Computed values

PBEsol ΔSCF on r2SCAN geometries gives silicon incorporated on the hafnium sublattice neighboring interstitial hydrogen in m-hafnium oxide (charge +1, atom: Hf with 7 O at 2.02 to 2.47 Å, 3.1 Å from the defect) (remark: such values missed their lab check, which had only other elements; the frozen core may make Hf's shifts 10 to 20% too large) a core-level Hf 4f binding-energy shift (relative to the perfect crystal) of 0.60 eV.